Computed values

[DFT-r2SCAN] MoSi (P4/nmm, #129): D_calc = 7.40 g/cc, decomposition energy ΔEd (compound minus competing phases) = 57 meV atom⁻¹, cohesive energy Ec = 5.52 eV/atom, density of states at the Fermi level = 0.30 per eV per atom
[DFT-r2SCAN] CrRu3Si2 (P-3m1), (10-12) surface: E_surf = 2.34 J m⁻²
[DFT-r2SCAN] WBeC (Pnma, #62): rigidity modulus = 150 GPa, Young's modulus E = 385 GPa
[DFT-r2SCAN] Nb2W3Mo4 (P-3m1, #164): rigidity modulus = 121 GPa, Young's modulus E = 315 GPa
[DFT-r2SCAN] NbMo2GaB4 (Pmmm, #47): bulk modulus B = 266 GPa
[DFT-r2SCAN] Pb4Ni4O13 (F-43m, #216): calculated band gap = 0.00 eV
[r2SCAN+rVV10] Ti2Se5 (R-3m, #166): calculated band gap = 0.00 eV
[DFT-r2SCAN] Pd5Ag2Si3 (P1, #1): calculated band gap = 0.00 eV
[DFT-r2SCAN] Mn2Pd2B (P4/mmm, #123): magnetization M = 0.00 μB per atom
[r2SCAN+U] LaNi2NO5 (P-1, #2): cell volume per atom = 12.6 Å³ per atom
[DFT-r2SCAN] KBa5Hf4OsTcO18 (P2/m, #10): cell volume per atom = 13.9 Å³ per atom
[DFT-r2SCAN] TlCuFe2Se2S2 (P2, #3): cell volume per atom = 25.3 Å³ per atom
[DFT-r2SCAN] TiCu3Si3 (Amm2, #38): E_f = -0.25 eV/atom
[HSE06 fit to orders, Monte Carlo] CrSi2O5 (C2/m, #12), transition: Néel: Néel temperature from HSE06 energy mapping = 123 K
[DFT-r2SCAN] LiPN2 (Pca21): bulk modulus B = 144 GPa
[r2SCAN+U] FeO (C2/c, #15): rigidity modulus = 62 GPa, Young's modulus E = 166 GPa; vs measured: FeO (cubic, Fm-3m): shear modulus 46.8 GPa (single crystal, isotropic average from single-crystal constants, nonstoichiometric wüstite, zero-pressure value of linear fit, GHz ultrasonic interferometry)